Simulation summary

optB88-vdW//r2SCAN+rVV10 gives the reaction O-H* + HfCl4 → O-HfCl3* + HCl at a full inhibitor layer of aniline (bound by aniline → C6H6N* + H*; 1.4 per nm²) on dried a-SiO$_2$ with strained, exposed Si sites and 1.4 free OH/nm² (supercell area of 1.45 nm²) (remark: not checked against measurements; one patch of a glass that a learned potential made; the slab has a lower form) an apparent activation energy relative to the separated reactants of -0.61 eV, an E$_{TS}$ − E$_{IS}$, with the adsorbed state as initial state (IS) of 0.57 eV, a ΔE‡ shift of the TS level by the inhibitor (inhibited − uninhibited, best site on each) of -0.19 eV, a ΔE, separated reactants → adsorbed products of -1.09 eV and an overall energy change of reaction from isolated reactants to isolated products of -0.57 eV. RPBE//r2SCAN+rVV10 gives the reaction Hf-N-H* + TaCl5 → Hf-N-TaCl4* + HCl (next cycle's ligand exchange; following N-H* + HfCl4 → N-HfCl3* + HCl and then N-HfCl3* + NH3 → N-HfCl2(NH2)* + HCl and then N-HfCl2(NH2)* + NH3 → N-HfCl(NH2)2* + HCl and then N-HfCl(NH2)2* + NH3 → N-Hf(NH2)3* + HCl; the grafted Hf is bonded to one N and two NH2 of the surface) on β-Si$_3$N$_4$(0001) surface with 6.0 NH$_2$/nm² and 6.0 NH/nm² (surface supercell of 1.50 nm²) (remark: r2SCAN+rVV10 missed its lab check on barriers; a higher saddle may lie on the way) a TS energy vs. separated reactants of -0.67 eV and a ΔE‡_rev (adsorbed products) of 0.61 eV. rev-vdW-DF2//r2SCAN+rVV10 predicts that the reaction Hf(OtBu)4 → C16H35HfO4* + H* (by C-H scission; Hf(OtBu)4 = tetrakis(tert-butoxo)hafnium) at a full inhibitor layer of butanethiol (bound by BuSH → C4H9* + S* + ½ H2; 2.7 per nm²), less one molecule per cell, on clean tungsten (110) surface (supercell area of 1.48 nm²) (remark: not checked against measurements) has an apparent activation energy relative to the separated reactants of -0.19 eV, an E$_{TS}$ − E$_{IS}$, with the adsorbed state as initial state (IS) of 0.84 eV, a ΔE‡ shift of the TS level by the inhibitor (inhibited − uninhibited, best site on each) of 2.04 eV and a ΔE, separated reactants → adsorbed products of -1.26 eV. HSE06-D3(BJ)//r2SCAN+rVV10 predicts that the reaction O-H* + Ru(EtCp)2 → O-Ru(EtCp)* + EtCpH (Ru(EtCp)2 = bis(ethylcyclopentadienyl)ruthenium) at a full inhibitor layer of acetic acid (bound by AcOH + OH* → C2H3O2* + H2O; 5.4 per nm²) on a-Al$_2$O$_3$ (7.2 OH/nm²) (supercell area of 1.11 nm²) (remark: not checked against measurements; from a constrained structure, not a true saddle; one patch of a glass that a learned potential made; the reference layer relaxed to a lower form; the slab has a lower form) has an apparent activation energy relative to the separated reactants of 5.85 eV and a ΔE‡ shift of the TS level by the inhibitor (inhibited − uninhibited, best site on each) of 4.90 eV. r2SCAN+rVV10 predicts that the reaction Ru(PhEt)(Et-chd) → Ru(PhEt)* + Et-chd* (Ru(PhEt)(Et-chd) = (1-ethyl-1,4-cyclohexadiene)(ethylbenzene)ruthenium) at a full inhibitor layer of ethanol (bound by EtOH → C2H5O* + ½ H2; 5.7 per nm²) on clean ruthenium (0001) surface (supercell area of 1.57 nm²) (remark: not checked against measurements; from a constrained structure, not a true saddle; the inhibitors move aside, over an unknown barrier) has an apparent activation energy relative to the separated reactants of 4.24 eV, an E$_{TS}$ − E$_{IS}$, with the adsorbed state as initial state (IS) of 5.00 eV and a ΔE‡ shift of the TS level by the inhibitor (inhibited − uninhibited, best site on each) of 6.35 eV.